{"compound": "orthorhombic titanium(II) selenide (TiSe)", "space_group": "Pnma", "system": "(100) surface plane, film 9.6 angstroms in thickness", "method": "PET-OMAD-S (machine-learned potential)", "remark": "doubtful: the cells may differ in a second way, such as a distortion that only some of them made, so their differences needn't come from the stated change", "E_surf [J/m2]": 1.46}
{"compound": "hexagonal In1 S2 Ta1", "space_group": "P-6m2", "system": "(11-20) surface plane, film 8.3 angstroms in thickness", "method": "DFT-PBE", "work function [eV]": 4.15}
{"compound": "hexagonal indium(III) nitride", "system": "(11-20) surface plane, film 9.0 angstroms in thickness", "method": "DFT-HSE06", "calculated minimum direct band gap [eV]": 1.173, "observed": "bulk InN (P63mc): band gap 0.7 eV (approximate)"}
{"compound": "monoclinic Cr2 Mo1 O12 Re1", "space_group": "Pm", "method": "r²SCAN+rVV10", "remark": "doubtful", "DOS near E_F (about ±0.4 eV) [states/eV per atom]": 0.149}
{"compound": "monoclinic Hf1 N1 Nb1 O3", "space_group": "P2_1", "system": "(100) surface plane, film 9.9 angstroms in thickness", "method": "DFT-r2SCAN", "electron affinity [eV]": 4.36}
{"compound": "cubic C3 Si5", "space_group": "P-43m", "method": "revPBE", "remark": "doubtful", "VRH shear modulus G [GPa]": 106.6, "E_Hill [GPa]": 260.0, "ν (Hill average)": 0.219, "hardness (Vickers, empirical estimate) [GPa]": 16.10, "speed of sound (longitudinal, polycrystalline) [km/s]": 10.19, "isotropic aggregate V_S [km/s]": 6.110}
{"compound": "trigonal Al1 Ba1 Ga3 Sr1", "space_group": "P3m1", "system": "(11-20) surface plane, film 8.8 angstroms in thickness", "method": "DFT-PBEsol", "work function [eV]": 3.27}
{"compound": "monoclinic Ge2 Ni1 Pd1", "space_group": "P2_1/m", "system": "(010) surface plane, film 7.0 angstroms in thickness", "method": "BLYP", "calculated band-gap energy [eV]": 0.00}
{"compound": "hexagonal Ir1 Ru1", "space_group": "P-6m2", "system": "(11-20) surface plane, film 8.1 angstroms in thickness", "method": "DFT (LDA)", "work function [eV]": 4.71}
{"compound": "tetragonal Ba2 O6 Sn1 Ti1", "space_group": "P4mm", "system": "point defect Bi_{Sn}, 1/4 substitution", "method": "DFT-PBEsol", "substitutional energy [eV]": 2.83}
{"compound": "MnPtSb", "system": "(110) film, about 11 Å thick, with Sc for the outermost Mn", "method": "DFT-PBE", "calculated band-gap energy [eV]": 0.00}
{"compound": "monoclinic Cd1 Cl4 Mg1", "space_group": "C2/m", "system": "two-dimensional (2D) nanosheet, 3-layer stack", "method": "PBE+D3(BJ)", "electron affinity [eV]": 3.84}
{"compound": "trigonal Cd2 Mg1 O3", "space_group": "P-3m1", "system": "point defect V_{O}[0] (next to 3 Cd and 3 Mg), 24-atom cell, chemical potentials of the pure elements", "method": "DFT-PBE", "defect formation energy [eV]": 3.68}
{"compound": "TlSe-type thallium indium telluride", "system": "(101) surface plane, film 5.4 angstroms in thickness", "method": "DFT-PBE", "electron affinity [eV]": 3.89}
{"compound": "orthorhombic Mo1 Ti1", "space_group": "Cmmm", "system": "(010) surface plane, film 13.9 angstroms in thickness", "method": "WC", "DOS near E_F (about ±0.2 eV) [states/eV per atom]": 1.161}
{"compound": "rhombohedral Mg1 S5 Zn4", "space_group": "R3m", "method": "PET-OMat-S (machine-learned potential)", "formation energy per atom [eV/atom]": -0.93}